Simulation summary

trigonal Al3P2Sb in P3m1 (constrained to the Ga3P2Sb lattice) was studied in PBE (remark: doubtful), where its ε_∞ (isotropic average) equals 9.613 and its directionally averaged long-wavelength refractive index equals 3.100.

Within PBE, zinc-blende aluminum antimonide (under uniaxial strain of -3% in the [111] direction, other dimensions fixed) (remark: doubtful) is found to have an ε_∞ (isotropic average) of 11.86. Experiment gives unstrained AlSb (cubic, F-43m) an electronic permittivity of 10.24.